Computed values

rutile niobium dioxide, (001) surface plane, terminated by a half layer of NbO$_2$, with NbO$_2$ beneath
functional: DFT (r2SCAN)
tensile surface stress averaged over directions: 2.0 N/m